Simulation summary

When AuRh$_4$La$_2$Sb$_3$ (P$\bar{4}$m2, no. 115) is calculated with r2SCAN, the states at the Fermi level is 0.47 per eV per atom.
We ran r2SCAN+rVV10 on ThSrBr$_6$ (C2/m, no. 12) and found that its formation energy is -2.1 eV per atom.
We ran r2SCAN on Al$_3$Ti$_5$Hf (P6$_3$/mcm, no. 193) and found that its nearest neighbours (Ti–Al) is 2.61 Å, its nearest neighbours (Hf–Hf) is 2.82 Å and its nearest neighbours (Ti–Ti) is 2.82 Å.
We ran r2SCAN + SOC on CaTe$_3$O$_8$ (C2/c, no. 15) and found that its valence spin splitting is 0.00 meV, its valence spin splitting coefficient α is 0.00 eV Å, its conduction spin splitting is 0.00 meV and its conduction spin splitting coefficient α is 0.00 eV Å.